Simulation summary

r²SCAN+rVV10//rev-vdW-DF2 run on N2H4* dissociation to 2 NH2* on Ir(211) with 1.6 ethylcyclopentadienyl (EtCp) per nm², supercell area of 1.82 nm² (remark: the same calculation in rev-vdW-DF2 missed its lab check on clean surfaces' barriers) finished: forward activation barrier from the adsorbed reactant = 0.25 eV, activation barrier for the back reaction starting from separately adsorbed products = 2.88 eV
PBE0-D3(BJ)/SMD//B3LYP-D4 with no outer waters run on aqueous conversion of [Ce(NO3)(H2O)7]²⁺ (capped square antiprismatic, doublet, ligand bound by 2 O) to [Ce(NO3)(H2O)8]²⁺ (capped square antiprismatic, doublet, ligand bound by 1 O), balanced by liquid water; ligand, in any protonation state: nitrate (remark: not checked against measurements) finished: standard free energy change ΔG° at 25 °C = 13.3 kJ/mol
ωB97M-V//ωB97X-D3(BJ) run on gas-phase dissociative ionization e⁻ + Zr(OMe)4(NHMe2) → Zr(OMe)4 + HNMe2⁺ + 2 e⁻ (remark: not checked against measurements) finished: 0 K thermochemical limit for the reaction = 8.90 eV
transition-state theory on r²SCAN+rVV10 run on Al3O3N glass, reaction Al-O + H2 → Al-H + H-O of one molecule with one Al-O bond, one typical 1.76 Å Al–O bond, bonded neighbours: 2 O and 2 N for the target Al, 3 Al for the outgoing O, whose back-bonds lie at 93° and 137° to the bond (remark: not checked against measurements; a learned potential made the glass; other bonds change too; the search is unsure in glasses with a metal; the attacked bond doesn't fully break; no tunnelling or back reaction) finished: log₁₀ k (k in s⁻¹, from the reactant complex, 400 °C) = 0.2, common logarithm of the rate per bond in s⁻¹ at sorption equilibrium with 1 bar of gas at 400 °C = -11.5, log₁₀ k (k in s⁻¹, from the reactant complex, 900 °C) = 5.6, common logarithm of the rate per bond in s⁻¹ at sorption equilibrium with 1 bar of gas at 900 °C = -3.9
rev-vdW-DF2 run on (2×1) Si(001) with H termination everywhere else, band of the C-Si stretch of SiH2 bonded to C and Cl (mixed with the Si-C stretch of C bonded to four Si; one mode per cell) at the reacting site after the step SiH2Cl2(g) → SiH2Cl* + Cl* (at the two atoms of one dimer (bare Si and bare C)), 2.4 nm² surface cell (remark: the product may have lower forms) finished: average length of the stretching bonds = 1.897 Å
rev-vdW-DF2 run on (0001) plane of low quartz (α-SiO2) with a silanol number of 9.7 OH/nm² (all geminal), ordered monolayer of the silanetriol C7H10O3Si (O-H* + R-Si(OH)3 → O-Si(OH)2R* + H2O, R = benzyl), 3.25 molecules/nm², 2 per cell (remark: this kind of calculation missed its lab check; the silanes aren't cross-linked) finished: z_max(molecules) − z_max(uncoated surface), excluding H atoms = 6.5 Å
rev-vdW-DF2 run on HBr adsorbed on Sc/Si-terminated ScSi(010) (axes c < a < b) (remark: some starts fell apart, so it may be short-lived) finished: shortest Br–Sc bond length between adsorbate and surface = 3.05 Å, bromine–hydrogen bond length in the adsorbate = 1.50 Å
ωB97M-V/SMD//B3LYP-D4 run on the aqueous cleavage of the Si-O bond of Si(OSiH3)2(OH)-OH (a cluster model of SiO2) by HF with HCl, 3 further explicit waters, etchant at 1 mol/L, its parts already together, an alternative to the lowest path found, associative path (remark: this method missed its lab check) finished: Gibbs free energy barrier at 25 °C (largest rise from the reactants or any preceding minimum) = 61.3 kJ/mol
ωB97M-V/SMD//B3LYP-D4 run on H2PO4⁻-induced splitting of TaO(OH)2-OTaO(OH)2 (Ta2O5 model cluster) at its Ta–O bond under aqueous conditions, 3 added explicit waters, c(etchant) = 1 mol/L, via initial addition of the new group to the metal (remark: this method missed its lab check; includes the metal's uptake of water; the metal may hold too few waters; forms with a further bridge, which can be much lower, were left out) finished: relative electronic energy of the product complex (separated reactants set to zero) = -155.1 kJ/mol
HSE run on bixbyite In2O3 (Ia-3), Sc migration by the vacancy mechanism, path: the lowest for long-range travel, on In's site, paired with a vacancy of In, charge -3 (remark: a rival form or path lies close; not checked against measurements) finished: lowest principal component of the activation elastic dipole tensor, transition state minus the orientation average of the ground state (positive if the crystal expands) = -3.0 eV, middle principal value of the elastic dipole difference between the transition state and the orientational average of the ground state, positive for expansion = 1.8 eV, maximum eigenvalue of the elastic dipole difference P_saddle − ⟨Pgs⟩, with ⟨ ⟩ the average over orientations (positive = expansive) = 10.1 eV
HISS run on interstitial oxygen in amorphous indium gallium zinc oxide (In:Ga:Zn = 1:4:1), at a site where it sits at charge 0 as a peroxide ion, one O bonded to Ga at 1.92 and 1.95 Å, the other O to Ga at 2.03 Å and Zn at 2.06 Å, EF at the CBM, referenced to ½O2 (remark: a learned potential made the glass; not checked against measurements, and a related check on crystals missed; a single hole may be bound too weakly; one site in one model; includes a lasting rearrangement of the glass) finished: formation energy of the defect in the -1 charge state = -0.59 eV
HSE06 on r²SCAN geometries run on amorphous InGaO_x (In/Ga = 3/1), O atom (bonded to 2 In and 1 Ga; 2.36 Å from the defect) at an O vacancy (charge +2; the missing O was bonded to 3 In and 1 Ga; nearest metals In at 2.1 Å, Ga at 2.4 Å, In at 2.5 Å, In at 2.7 Å and Ga at 3.3 Å) (remark: such values missed their lab check; a learned potential made the glass) finished: oxygen-17 quadrupolar coupling C_Q = 5.39 MHz
r²SCAN on r²SCAN+rVV10 geometries run on methyl-terminated OSG (SiCOH) with Me/Si ≈ 0.33 (Si30C10O55H30 cell), reaction Si-O + H2S → Si-SH + H-O of one molecule with one Si-O bond, single typical site: bond length 1.62 Å, Si under attack with 4 O neighbors, departing O with 2 Si neighbors and a bond angle of 136° (remark: the same calculation in r2SCAN+rVV10 missed its lab check on reaction energies; the glass is a bond-switching model) finished: energy of reaction from the separated gas molecule and glass, negative when energetically favored = 1.56 eV
rev-vdW-DF2//r²SCAN+rVV10 run on bare (110) surface of In0.5Ga0.5As, etch step *In + *AsH2 + HF(g) → *In-F + AsH3(g) (HF turning AsH2 into AsH3, with its F going to In; once the site has reacted with 2 HF), cell area 1.46 nm² (remark: not checked against measurements; the alloy is an ordered stand-in) finished: reactant adsorption energy (negative if bound) = -0.48 eV, ΣE(isolated products) − ΣE(isolated reactants) = 0.09 eV, final-state energy relative to the separated reactants (products still adsorbed) = -0.71 eV, E_des of the gaseous product = 0.80 eV
HISS run on Ge_2O≡Ge dangling bond near the Ge(001)/HfO2 interface, 0.4 Å into the Ge from interface 2, the lower (001) face of Ge against HfO2, total charge 0, reaction: Ge-H + H2O → Ge-OH + H2 (remark: one path at one site in one model; an end point may not be fully relaxed; may include a change elsewhere in the stack; the path dips below its start; not checked against measurements) finished: initial-state energy EIS referenced to the isolated neutral passivated dangling bond and H2O(g) = -0.04 eV
HSE run on baddeleyite-type hafnia, Ta-N pair (Ta_Hf–N_i), charge -3, spin 1/2, about C1 symmetry, nucleus: Hf with 7 O at 2.06 to 2.20 Å, 3.38 Å from the atom with the most spin (remark: hardly checked against measurements for such a metal; the isotropic part lacks core polarization) finished: isotropic hyperfine coupling constant of ¹⁷⁷Hf = 9.62 MHz, ¹⁷⁷Hf anisotropic hyperfine parameter b (A∥ = a + 2b) = 0.43 MHz